According to r2SCAN+U with 0 eV on Mo, a (421̄) slab of monoclinic Gd₂MoO₆ (on: anion, u: Mo 0) has an adsorption energy of H on an anion of -0.76 eV.